When CsCd3ScTe5 in R3m is calculated with r2SCAN meta-GGA, the average volume per atom is 36 Å³ per atom.